DFT results

Si on the Ga site (10-fold site) in ScFeGa₃ in Pm-3m, #221 (sublattice concentration 1/18) was studied in PBEsol+DMFT, where its long-time d-shell moment in the paramagnet (maximum over sites) equals 0.586 μ_B and its maximum instantaneous local moment of a d shell equals 1.831 μ_B.